Calculated properties

rev-vdW-DF2 gives CH3CH2CH2* → CH3CH2CH* + H* on Rh(100) a C-H bond length in the transition state (breaking bond) of 1.60 angstrom, a rigid-slab imaginary frequency at the first-order saddle point, given as a positive number of 759 cm-1, a transition-state net Bader charge of the adsorbate of -0.13 e and a zero-point energy correction to the forward activation energy of -0.10 eV.

r²SCAN ΔSCF on r²SCAN+rVV10 geometries predicts that a surface Ni atom (bonded to H and 9 Ni; level with the adsorbate-free surface's top heavy atom; one of 2 alike) beside the adsorbed product of the step N2H4 → NHNH2* + H* (N2H4 dissociates at a bond to H) on adsorbate-free Ni(111) (coverage 1.20 per nm²) (remark: the product may have lower forms; about the mean of a spin-split line) has an E_B(Ni 2p3/2) − E_B(substrate Ni 2p3/2) of -0.19 eV, an initial-state contribution to the Ni 2p3/2 core-level shift relative to the substrate peak of -0.38 eV and a final-state contribution to the Ni 2p3/2 core-level shift relative to the substrate peak of 0.19 eV.

binary-encounter-Bethe (BEB) theory on G0W0 levels//ωB97X-D3(BJ) predicts that gaseous CMe4 (name: neopentane) (remark: not checked against measurements) has a total electron impact ionisation cross-section at 100 eV of 14.5 Å², a total electron impact ionisation cross-section at 200 eV of 11.4 Å², a total electron impact ionisation cross-section at 500 eV of 6.60 Å² and a total electron impact ionisation cross-section at 1000 eV of 3.98 Å².

PBEsol on r²SCAN geometries gives a Ga interstitial in TiB2 (P6/mmm, hexagonal) (remark: not checked against measurements; may not be converged with the cell's size; it pushes an atom of B off its site) a solution energy of Ga relative to bulk Ga of 9.10 eV.

r²SCAN+rVV10 predicts that a shorted capacitor of wurtzite Zn0.67Mg0.33O (0001) between Al-ended NiAl(001) electrodes (8 cation planes thick, ordered alloy with zigzag chains of the rarer cation, CsCl-type NiAl strained to fit the film, single domain, at the interface that the polarization points away from) (remark: not checked against measurements; an interface reacted) has an area-normalised count of contacts from film oxygen to electrode aluminum of 11.0 per nm², a d_min(O_film–Al_electrode) of 1.79 angstrom, a ⟨d⟩ of O(film)–Al(electrode) contacts of 1.81 angstrom, an area-normalised count of contacts from film zinc to electrode aluminum of 1.2 per nm², a d_min(Zn_film–Al_electrode) of 2.54 angstrom and a ⟨d⟩ of Zn(film)–Al(electrode) contacts of 2.54 angstrom.

transition-state theory on RPBE with PBEsol's prefactor predicts that a lone Pt ad-atom on Ir(110) (remark: the same calculation in r2SCAN+rVV10 missed its lab check on barriers) has a single-path hopping rate in the second most favorable direction at 25 °C of 8.8e-08 s⁻¹, a single-path hopping rate in the second most favorable direction at 100 °C of 0.00065 s⁻¹, a single-path hopping rate in the second most favorable direction at 250 °C of 17 s⁻¹ and a single-path hopping rate in the second most favorable direction at 400 °C of 4700 s⁻¹.

PBEsol on HSE06 geometries gives a pair made of a Mg atom occupying an Al lattice site and an Y atom occupying an Al lattice site in sapphire (Al2O3) (charge 0, spin 1/2, about C1 symmetry, nucleus: Al with 6 O at 1.85 to 1.98 Å, 1.87 Å from the atom with the most spin) a ²⁷Al quadrupolar coupling constant of -2.37 MHz and a spin density integrated over the atom's Voronoi cell of -0.004 electrons.

PBEsol ΔSCF on r²SCAN+rVV10 geometries predicts that a W atom (bonded to 6 Cl, and to O of the surface) of intact adsorbed WCl6 on (-111)-oriented monoclinic HfO2 after surface hydroxylation (2.3 × 10¹⁴ terminal and 2.3 × 10¹⁴ bridging OH groups/cm²) (coverage 0.76 per nm²) (remark: not checked against measurements; at best metastable, as a reacted form is lower; a bond of the surface opens; less sure, as electrons probably drifted into a level that the hole pulls down; less sure for a transition metal in a compound) has a W 4f7/2 core-level shift with respect to W bound to 6 Cl atoms in gaseous WCl6 of -2.09 eV.

r²SCAN-D4/SMD//B3LYP-D4 predicts that aqueous-phase B–O bond breaking in the B(OH)F-OSi(OH)3 borosilicate-glass cluster model by anionic HF2⁻ with NH4⁺ (3 further explicit waters, etchant at 1 mol/L, its parts already together, associative path) (remark: this method missed its lab check; rough, as its top isn't a saddle) has a ΔG‡ at 25 °C (maximum rise in G from the reactants or any prior on- or off-path minimum) of 49.3 kJ/mol and a decadic logarithm of the Eyring–Polanyi rate per bond in s⁻¹ at 25 °C with the pre-formed etchant complex at 1 mol dm⁻³ of 4.2.

r2SCAN meta-GGA gives a Zn atom (bonded to 4 O; 3.79 Å from the defect) at interstitial H (charge -1; as H on metal; nearest metals Zn at 1.6 Å, Ga at 2.6 Å, Zn at 2.7 Å, Zn at 3.0 Å and Ga at 3.0 Å) in amorphous ternary oxide containing gallium and zinc in a mole ratio of 1 to 5 (remark: not checked against measurements; a learned potential made the glass; usually not the lowest form at this charge; includes a lasting rearrangement of the glass; without the cell's charged background, about 0.2 eV higher per unit of positive charge; with the core hole its sign may differ) a Zn 1s BE shift (initial state only) vs. mean Zn BE of the defect-free film of -0.27 eV and an initial-state Zn 1s core-level shift (CLS) from the same atom's binding energy in the pristine structure of 0.09 eV.

optB86b-vdW on r²SCAN geometries predicts that vacancy-assisted Mn migration in Os (P6_3/mmc, hexagonal) (on Os's site, paired with a vacancy of Os) has a μ(Mn) at the transition state of 1.23 Bohr magnetons.

ωB97M-V/SMD//B3LYP-D4 predicts that the aqueous oxidation of the Si-Si bond of Si(OH)3-Si(SiH3)3 (a cluster model of silicon) by H2O2 (3 further explicit waters, etchant at 1 mol/L, multistep oxidation) (remark: this method missed its lab check; the change with temperature is unreliable) has a Δ‡G at 80 °C (greatest increase from the reactants or any preceding local minimum) of 105.4 kJ/mol and a base-10 logarithm of the per-bond Eyring rate in s⁻¹ at 80 °C and an etchant concentration of 1 mol L⁻¹ of -2.7.

DD-PBE0 on r²SCAN geometries gives an extra Sn atom in hydrogenated amorphous silicon, with 10% H (charge +2, Fermi level at mid-gap, mean over cells' lowest sites) (remark: not checked against measurements; a learned potential made the glass; the glass settled further in some cells) a dissolution energy with respect to a free Sn atom of -2.02 eV.

r2SCAN meta-GGA predicts that an O atom (bonded to 2 Ga and 1 Zn at 1.82 to 1.87 Å) in amorphous In-Ga-Zn oxide (In:Ga:Zn = 1:4:1) (defect-free, quenched sample 5) (remark: such values missed their lab check; a learned potential made the glass) has a ¹⁷O quadrupole coupling C_Q (eQV_zz/h) of 5.57 MHz and an asymmetry parameter η of the electric field gradient tensor of 0.59.

rev-vdW-DF2 gives the band of the Si-H stretch of SiH2 bonded to two O (the higher in wavenumber of 2 such; one mode per cell) at the reacting site after the step O-H* + O-SiH2(NHtBu)* → (O)2SiH2* + tBuNH2 (earlier: SiH2(NHtBu)2 binds at O-H and loses NHtBu as tBuNH2) on a-InGaZnO4 surface at a coverage of 6.9 OH/nm² (1.2 nm² cell) (remark: not checked against measurements; one small patch, and a learned potential made the glass; the product may have lower forms) an IR intensity per cell from the dynamic dipole normal to the surface of 96 km/mol.

HSE06 hybrid DFT predicts that a pair made of a N atom occupying an O lattice site and a N atom occupying an O lattice site in Cu2O (Pn-3m, cubic) (in its lowest form at each charge) (remark: the spin is unsure; the supercell may bias an open shell's anisotropy; not checked against measurements) has an algebraically smallest eigenvalue of P_ij, the elastic dipole tensor, in the +1 charge state with E_F at the valence-band edge (positive if the crystal expands) of -4.1 eV, a middle of the three eigenvalues of the elastic dipole P, charge state q = +1, Fermi level pinned at the VBM, P > 0 for expansion of -2.4 eV and a maximum eigenvalue of the elastic dipole tensor P_ij for q = +1 and E_F = E_VBM (positive = expansive) of -0.3 eV.

HSE06 hybrid DFT gives a pair made of a Ti atom occupying a Si lattice site and a vacant N site in β-Si3N4 (in its lowest form at each charge) (remark: not checked against measurements) an algebraically smallest eigenvalue of P_ij, the elastic dipole tensor, in the -1 charge state with E_F at the valence-band edge (positive if the crystal expands) of -0.4 eV, a middle of the three eigenvalues of the elastic dipole P, charge state q = -1, Fermi level pinned at the VBM, P > 0 for expansion of 6.2 eV and a maximum eigenvalue of the elastic dipole tensor P_ij for q = -1 and E_F = E_VBM (positive = expansive) of 9.3 eV.

RPBE predicts that an As DB (backed by 2 Ga + 1 In) near the Al2O3/In0.5Ga0.5As(110) interface (1.0 Å into the In0.5Ga0.5As from interface 1, the upper (110) face of In0.5Ga0.5As against Al2O3, total charge 0, reaction: As• + NH3 → As-NH2 + H) (remark: one path at one site in one model; the released atom ends up bonded, not free; an end point may not be fully relaxed; more than one step, with one saddle converged; not checked against measurements) has an E_TS relative to neutral DB + NH3(g) of 2.89 eV.

r²SCAN+rVV10 gives the reaction SiH(NMe2)3 → SiH(NMe2)2* + NMe2* (dissociative adsorption) on bare Ge(100), with buckled dimers (p(2×2)) (1.28 nm² cell) (remark: this method missed its lab check on barriers; a higher saddle may lie on the way) an energy barrier measured from the adsorbed state of 0.99 eV, a transition-state energy relative to the separated reactants of -0.59 eV, a ΔE‡_rev of 0.71 eV and an effective energy barrier (largest climb from any state to any later state on the path) of 0.99 eV.

TASK on r²SCAN+rVV10 geometries predicts that a shorted capacitor of polar (Pca21) Hf0.5Zr0.5O2 (001) between RuAl(110) electrodes (8 cation planes thick, ordered alloy, CsCl-type RuAl strained to fit the film, abrupt single-domain model, polarization counted from cubic fluorite, with 1/2 F added for each outermost cation at its top interface, at the top electrode) (remark: the same calculation in r2SCAN+rVV10 missed its lab check; includes any change in the interface's bonding) has an n-type SBH difference between polarization states (away from minus toward the electrode) of -0.76 eV.

rev-vdW-DF2 on r²SCAN+rVV10 geometries predicts that the reaction Hf-O + H2O → Hf-OH + H-O of one molecule with one Hf-O bond in amorphous La2Hf2O7 (at one typical bond) (remark: the same calculation in r2SCAN+rVV10 missed its lab check on reaction energies; a learned potential made the glass; the search is unsure in glasses with a metal; many such bonds gave no path; the energy may include a settling of the glass) has an energy change on reaction, starting from the free gas and the gas-free glass (negative when favoured) of -0.28 eV.

RPBE on rescaled r²SCAN geometries gives the Co-Cl pair (Co on Cu's site and Cl on Cu's site) in Cu (Fm-3m) (108-site supercell) (remark: the same calculation in r2SCAN missed its lab check on indium's pairs in Cu and Ag) a maximum binding energy among the configurations examined (attraction positive) of 0.035 eV.

HSE06 on r²SCAN geometries predicts that an In atom (bonded to 6 O at 2.11 to 2.49 Å) in amorphous In-Ga-Zn oxide (In:Ga:Zn = 5:1:3) (defect-free, quenched sample 5) (remark: such values missed their lab check, which had only other elements; a learned potential made the glass) has a C_Q (e²qQ/h) of ¹¹⁵In of 341 MHz.

r2SCAN meta-GGA predicts that an O atom (bonded to 3 In and 1 Zn; 2.90 Å from the defect) at interstitial H (charge -1; as H on metal; nearest metals In at 1.9 Å, In at 2.0 Å, In at 2.2 Å, In at 3.0 Å and Zn at 3.3 Å) in amorphous In-Zn oxide (In:Zn = 2:1) (remark: such values missed their lab check; a learned potential made the glass; usually not the lowest form at this charge; includes a lasting rearrangement of the glass) has a ¹⁷O quadrupole coupling C_Q (eQV_zz/h) of 0.84 MHz and an asymmetry parameter η of the electric field gradient tensor of 0.56.

rev-vdW-DF2//r²SCAN+rVV10 gives the ligand transfer F* + BCl3 → Cl* + BFCl2, which hands Cl to a top In atom (originally bonded to 6 F) on InF3 (01-12) (1.17 nm² cell) (remark: not checked against measurements) an E(most strongly bound state found) − E(separated reactants) of -1.97 eV and a ΔE_reaction, most strongly bound state found to noninteracting products of 1.06 eV.

TASK predicts that H interstitial near the interface between HfO2 and In-terminated InP(001) (4.5 Å into the InP from interface 2, the lower cation-terminated (001) face of InP against HfO2, bonded to 1 H at charge +1, bonded to 1 In at charge -1) (remark: one site in one model; shallow levels aren't counted; the defect moves or rebonds away from this site; its depth differs with its charge) has a lowest-energy charge state over the entire InP bandgap of 1 e.

RPBE ΔSCF on r²SCAN+rVV10 geometries predicts that an F atom (bonded to Al of the surface; one of 2 alike) of reacted ClF3 (split into Cl (on Al and Ni) and 3 × F (on Al)) on bare (110) face of NiAl (coverage 1.08 per nm²) (remark: not checked against measurements; other products may be lower) has a ΔE_B(F 1s) + Φ(adsorbate-free surface), relative to the average over 3 F bonded to Cl in gaseous ClF3 of -5.08 eV.

DD-PBE0 gives missing oxygen atom in amorphous In-Sn oxide with an In-to-Sn atomic ratio of 9:1 (remark: a learned potential made the glass; leaves out levels buried in the valence band; some of its traps are shallow in r2SCAN, and may ionise in a larger cell) a σ_sites of the occupied KS defect level, charge 0 of 0.36 eV.

r2SCAN meta-GGA gives InAs (F-43m) (under a constant hydrostatic pressure of 4 GPa, in tension along [100], other stresses relaxed, stress and strain counted from the hydrostatic state) (remark: past the first instability in r2SCAN) a strain perpendicular to both the pulling direction and [010] at 22.5% axial extension of -6.7 %, a strain perpendicular to both the pulling direction and [010] at 25% axial extension of -7.3 %, a strain perpendicular to both the pulling direction and [010] at 27.5% axial extension of -8.0 %, a strain perpendicular to both the pulling direction and [010] at 30% axial extension of -8.9 %, a strain perpendicular to both the pulling direction and [010] at 32.5% axial extension of -9.8 % and a strain perpendicular to both the pulling direction and [010] at 35% axial extension of -11.2 %.

rev-vdW-DF2 gives adsorbed Zr(C2H4)Cl3 on the Al-terminated ZrAl3(110) slab in the D0₂₃ structure a closest Zr(ads)–Al(surf) contact of 2.87 angstrom, a shortest bond from adsorbate Zr to surface Zr of 3.00 angstrom, a closest C(ads)–Al(surf) contact of 2.05 angstrom, a closest Cl(ads)–Al(surf) contact of 2.41 angstrom, an intra-adsorbate Zr–C bond length of 2.52 angstrom and an intra-adsorbate C–C bond length of 1.54 angstrom.

ωB97M-V//ωB97X-D3(BJ) gives the gas-phase dissociative electron attachment e⁻ + Te(NEt2)(OH) → Te(NEt2)⁻ + OH (remark: not checked against measurements) a thermochemical threshold E_th(0 K) of 1.05 eV.

HSE06 ΔSCF on r²SCAN+rVV10 geometries predicts that a Hf atom (in C8H25HfN4; bonded to 4 N, and to 2 F of the surface) of reacted Hf(NMe2)4 (turned into C8H25HfN4 (with H from the slab, on F)) on GaN(10-10), with one F on each top Ga and one H on each top N (coverage 1.01 per nm²) (remark: its lab check passed, but had no case like this; its calibration, in a metal, may not carry over; other products may be lower; less sure for a transition metal in a compound) has an E_B(Hf 4f7/2) (adsorbate-free surface E_vac = 0, calibrated to one experimental line) of 21.89 eV.